Crystal & Symmetry & Method & Average bond length from Sr to its 6 closest atoms [Å] & Average bond length from Ba to its 6 closest atoms [Å] \\
\hline
SnSr$_3$BaS$_5$ & #8 & DFT (r2SCAN) & 3.034 & 3.115 \\
CaSr$_3$Ba$_2$O$_6$ & #5 & hybrid DFT (HSE06) & 2.606 & 2.691 \\